Calculated properties

When Mn5Ir4 (I4/mmm) (at 6 GPa) is calculated with PBEsol (remark: not the ground state; doubtful: the run may have ended in a false, metastable or unconverged electronic or spin state), the lattice constant a is 7.736 Å, the lattice constant c is 3.608 Å, the density is 16.05 g/cm³, the mean distance to the nearest neighbour is 2.475 Å, the shortest distance from Ir to its first shell of neighbours is 2.560 Å and the longest distance from Ir to its first shell of neighbours is 2.619 Å.
In the lab, Co (Fm-3m) shows a bulk modulus of 187 GPa (fcc). We ran MEAM (force field) on Co (Fm-3m) and found that its bulk modulus is 195 GPa.
We ran SevenNet-0 (machine-learned potential) on Ni3Ir7 (C2/m) and found that its energy of formation is 0.0 eV/atom.
We ran PBEsol on CrSbF6 (R-3) and found that its volume is 15 Å³/atom.
We ran LDA on Sn6CuPd (R-3) (remark: doubtful: it includes the strain energy of another functional's geometry) and found that its energy of formation is -0.1 eV/atom.
We ran r2SCAN on AuSr2Sb (Fm-3m) and found that its shear modulus (Hill average) is 24.23 GPa, its Young's modulus (Hill average) is 60.74 GPa, its elastic constant C11 is 88.42 GPa, its elastic constant C12 is 17.30 GPa and its elastic constant C44 is 18.67 GPa.
When ordered Mg0.25Cd0.75S0.5Se0.5 (R3m) (+1% biaxial strain in the (0001) plane) is calculated with r2SCAN, the energy relative to the unstrained cell is 1.502 meV/atom and the mean in-plane stress, positive in tension is 1.318 GPa.
When SnSr2H8 (C2/m) (+2% biaxial strain in the (001) plane) is calculated with DD-r2SCANH, the calculated band gap is 4.0 eV.
We ran PBEsol on Pd2CeCaAs2 (Pmma) and found that its volume is 20 Å³/atom.
We ran rSCAN on ordered Zr0.5Ti0.5O2 (Pmmm) (-1.2% uniaxial strain along [010]) and found that its hole mass (harmonic mean over directions) is 2.138 m_e.
When In3Cs2I2Br3 (C2/m) is calculated with HSE06, the calculated band gap is 2.8 eV.
We ran PET-MAD-S 1.6 (machine-learned potential) on InAl2C (P63/mmc) (at 4 GPa) and found that its volume is 14 Å³/atom.
When C12H10Cl2HgN2O4 (P-1) (at 2 GPa) is calculated with r2SCAN+D3(BJ), the longest distance from N to its first shell of neighbours is 1.336 Å and the change in volume is -9.201 %.
When Sn2Ge5S7 (R-3m) is calculated with PET-OMAD-S (machine-learned potential), the bulk modulus is 67 GPa.
We ran rev-vdW-DF2 on V3TaO8 (R-3) and found that its density of states within about 0.4 eV of the Fermi level is 0.601 states/eV per atom, its spin polarisation near the Fermi level is 98.09 % and its largest spin moment on one atom is 1.345 μB.
When ordered W0.75Mo0.25O3 (I4mm) (at 3 GPa) is calculated with r2SCAN (remark: doubtful), the hole mass (harmonic mean over directions) is 1.601 m_e.
We ran evGW@r2SCAN on Cu3ClI2 (Imm2) and found that its calculated smallest direct gap is 2.568 eV.
We ran SevenNet-l3i5 (machine-learned potential) on AlLaSe3 (Pm-3m) and found that its energy of formation is -1.2 eV/atom.
When C3H5N9 (P-1) (+3% biaxial strain in the (001) plane) is calculated with rVV10, the mean electron mass is 2.45 m_e.
We ran LDA on magnesium aluminium oxide (MgAl2O4) (R3m) and found that its calculated smallest direct gap is 4.827 eV.
When GaZnV (P6_3/mmc) (at 1.5 GPa) is calculated with PBEsol+SOC, the density of states within about 0.2 eV of the Fermi level is 0.619 states/eV per atom, the largest spin moment on one atom is 0.929 μB and the largest orbital moment on one atom, in size is 0.013 μB.
When orthorhombic SiS2 (Ibam) (+1% uniaxial strain along [001]) is calculated with rev-vdW-DF2 (remark: doubtful: it relaxed to a cell whose proportions differ from the given one's by over 8%), the energy relative to the unstrained cell is 0.831 meV/atom and the uniaxial stress, positive in tension is 1.255 GPa.
We ran PBEsol on GaZr6P2 (P-62m) (+3% biaxial strain in the (0001) plane) and found that its density of states within about 0.2 eV of the Fermi level is 0.380 states/eV per atom, its energy relative to the unstrained cell is 25.07 meV/atom and its mean in-plane stress, positive in tension is 6.887 GPa.
When TlScK2Br6 (R3) is calculated with PET-MAD-S 1.6+D3(BJ) (machine-learned potential), the bulk modulus is 15 GPa.